DFT (r2SCAN) predicts that intermetallic MnNi6In (space group P4/mmm) has a volume-normalised absorption cross-section of a small spherical particle in water over 400–700 nm of 15 μm²/μm³ and a volume-normalised absorption cross-section of a small spherical particle in water over 700–1350 nm of 4.6 μm²/μm³.
DFT (r2SCAN) predicts that intermetallic La3RuTl (space group P6_3/m) has a volume-normalised absorption cross-section of a small spherical particle in water over 400–700 nm of 15 μm²/μm³ and a volume-normalised absorption cross-section of a small spherical particle in water over 700–1350 nm of 4.3 μm²/μm³.
DFT (r2SCAN) predicts that intermetallic Ca2Ag9Sn (space group R-3m) has a volume-normalised absorption cross-section of a small spherical particle in water over 400–700 nm of 26 μm²/μm³ and a volume-normalised absorption cross-section of a small spherical particle in water over 700–1350 nm of 3.5 μm²/μm³.
DFT (r2SCAN) predicts that quaternary Heusler SnCoFeTi has a volume-normalised absorption cross-section of a small spherical particle in water over 400–700 nm of 9.9 μm²/μm³ and a volume-normalised absorption cross-section of a small spherical particle in water over 700–1350 nm of 5.2 μm²/μm³.
DFT (r2SCAN) predicts that intermetallic Ru4ZnAl5 (space group P4/mmm) has a volume-normalised absorption cross-section of a small spherical particle in water over 400–700 nm of 18 μm²/μm³ and a volume-normalised absorption cross-section of a small spherical particle in water over 700–1350 nm of 8.9 μm²/μm³.
DFT (r2SCAN) gives intermetallic Y2Rh4Ga5 (space group Fmmm) a volume-normalised absorption cross-section of a small spherical particle in water over 400–700 nm of 17 μm²/μm³ and a volume-normalised absorption cross-section of a small spherical particle in water over 700–1350 nm of 6.0 μm²/μm³.
r²SCAN+rVV10 predicts that Ba2Pd4Bi3Sb (space group P-4m2) has a volume-normalised absorption cross-section of a small spherical particle in water over 400–700 nm of 25 μm²/μm³ and a volume-normalised absorption cross-section of a small spherical particle in water over 700–1350 nm of 7.5 μm²/μm³.
DFT (r2SCAN) predicts that MgZn2Al (space group Cmcm) has a volume-normalised absorption cross-section of a small spherical particle in water over 400–700 nm of 5.7 μm²/μm³ and a volume-normalised absorption cross-section of a small spherical particle in water over 700–1350 nm of 2.5 μm²/μm³.